Calculated properties

Task: estimate the r2SCAN+rVV10 result for the reaction B-C + HBr → B-Br + H-C of one molecule with one B-C bond in amorphous Si28B24N54C8H10 cell representing SiBCN with 8 at.% H (at one 1.65 Å bond picked as typical, with the attacked B bonded to 2 N and 1 C, and the leaving C to 3 B and 1 Si at angles of 103°, 113° and 117° to the bond, in the product) (remark: the glass is a bond-switching model; the molecule splits at another bond first).
Answer: distance from the attacked B to the leaving C 2.89 Å, distance from the attacked B to the molecule's Br 1.98 Å, distance from the molecule's Br to the transferred H 2.80 Å and distance from the leaving C to the transferred H 1.09 Å